Simulation summary

| Compound | Space group | Theory | Remark | Result |
|---|---|---|---|---|
| Ca4LaPd15 | P4/mmm, No. 123 | r2SCAN | - | shear modulus 36 GPa; Young's modulus 98 GPa |
| zinc monouranate | R-3m, No. 166 | PBEsol | - | shear modulus 46 GPa; Young's modulus 126 GPa |
| Al4Nb3O14 | P-1, No. 2 | r2SCAN | - | density 4.75 g/cm³; energy above competing phases 97 meV/atom; cohesive energy 6.44 eV/atom |
| Ti4Co7Ge4 | P-43m, No. 215 | r2SCAN | - | magnetic moment 0.37 μB per atom |
| SrLa12Sn2TcO24 | R3, No. 146 | r2SCAN | the magnetic order is undecided | magnetic moment 0.07 μB per atom |
| Se8S(100) surface | C2, No. 5 | r2SCAN+rVV10 | - | surface energy 0.18 J/m² |
| YZrN2 | R-3m, No. 166 | r2SCAN | - | volume 13.2 Å³ per atom |
| Mg2Sc2O5 | R-3m, No. 166 | HSE06 | - | calculated band gap 6.13 eV |